DFT results

PBE gives rhombohedral Al4As4In3P3 in R3m a hole conductivity effective mass (directional harmonic mean) of 0.240 mₑ.
LDA predicts that wurtzite magnesium monoxide has a hole conductivity effective mass (directional harmonic mean) of 0.970 mₑ.
revPBE+D3(BJ) gives beta-NaFeO2-type zinc germanium dinitride a hole conductivity effective mass (directional harmonic mean) of 0.480 mₑ.
PBEsol gives TaNbO5 in P21/m (at 4 GPa) a hole conductivity effective mass (directional harmonic mean) of 2.065 mₑ.
SCAN gives hexagonal AlInN2 in P-6m2 (at 8 GPa) a hole conductivity effective mass (directional harmonic mean) of 0.589 mₑ.
PBE predicts that rocksalt rubidium fluoride in Fm-3m (remark: doubtful) has a hole conductivity effective mass (directional harmonic mean) of 3.263 mₑ.
PBE predicts that orthorhombic BaCaO6Ti2 in Amm2 has a hole conductivity effective mass (directional harmonic mean) of 1.310 mₑ.
PBEsol gives monoclinic Al3Ga5N8 in Cm (-2% uniaxial strain along [001]) a hole conductivity effective mass (directional harmonic mean) of 0.586 mₑ, a strain-induced change in total energy of 3.528 meV/atom and a uniaxial stress (+ tensile, − compressive) of -4.996 GPa.
PBEsol predicts that Sc3InN4 in Cmmm (+2.4% biaxial strain in the (001) plane, other dimensions held) has a hole conductivity effective mass (directional harmonic mean) of 0.359 mₑ, a strain-induced change in total energy of 19.52 meV/atom and an avg. in-plane stress (+ = tension) of 10.76 GPa.
PW91 predicts that monoclinic Cu2O2Pb in C2/c (+3.38% shear strain between [001] and [010]) (remark: doubtful) has a hole conductivity effective mass (directional harmonic mean) of 1.596 mₑ.
GLLB-SC gives hexagonal MoS4W in P-6m2 a hole conductivity effective mass (directional harmonic mean) of 0.670 mₑ.
GFN1-xTB (tight binding) gives monoclinic S7SeW4 in Cm (-3% biaxial strain in the (100) plane) (remark: doubtful: it relaxed to a cell whose proportions differ from the given one's by over 8%) a hole conductivity effective mass (directional harmonic mean) of 1.051 mₑ, a strain-induced change in total energy of 24.34 meV/atom and an avg. in-plane stress (+ = tension) of -7.928 GPa.
revPBE gives GaInAl2N4 in P4/mmm (at 4 GPa) (remark: doubtful) a hole conductivity effective mass (directional harmonic mean) of 0.460 mₑ.
r²SCAN gives orthorhombic Na4O8SSe in F222 (remark: doubtful) a hole conductivity effective mass (directional harmonic mean) of 5.096 mₑ.
LAK gives tetragonal Li2O6SnW in P4/m (at 10 GPa) (remark: doubtful) a hole conductivity effective mass (directional harmonic mean) of 2.551 mₑ.
PBEsol gives monoclinic N8Si5Zr in Pm (on the lattice of GeSi5N8) a hole conductivity effective mass (directional harmonic mean) of 1.176 mₑ.
r²SCAN gives monoclinic Al3As4Ga in Cc a hole conductivity effective mass (directional harmonic mean) of 0.228 mₑ.
LDA predicts that monoclinic InO7ScSi2 in C2 has a hole conductivity effective mass (directional harmonic mean) of 2.381 mₑ.
PBEsol gives trigonal Cd2Se3Zn in P3m1 (-0.75% biaxial strain in the (11-20) plane) a hole conductivity effective mass (directional harmonic mean) of 0.190 mₑ, a strain-induced change in total energy of 0.852 meV/atom and an avg. in-plane stress (+ = tension) of -0.596 GPa.
r²SCAN gives Ca2SbTaO6 in I4/m a hole conductivity effective mass (directional harmonic mean) of 0.384 mₑ.
r²SCAN gives cubic O6PbSnSrZr in F-43m (remark: doubtful) a hole conductivity effective mass (directional harmonic mean) of 1.464 mₑ.
r²SCAN predicts that rhombohedral GeO6Sc2Ti in R3 (+2% biaxial strain in the (0001) plane) (remark: doubtful) has a hole conductivity effective mass (directional harmonic mean) of 5.309 mₑ.
PBEsol predicts that orthorhombic BaO6PbZr2 in Amm2 (at 12 GPa) (remark: doubtful) has a hole conductivity effective mass (directional harmonic mean) of 1.555 mₑ.
PBEsol predicts that rhombohedral gallium monophosphide in R-3m (+0.5% biaxial strain in the (11-20) plane) has a hole conductivity effective mass (directional harmonic mean) of 0.214 mₑ, a strain-induced change in total energy of 0.570 meV/atom and an avg. in-plane stress (+ = tension) of 0.898 GPa. When unstrained GaP (F-43m) is measured, the hole mass is 0.5 m_e (298 K).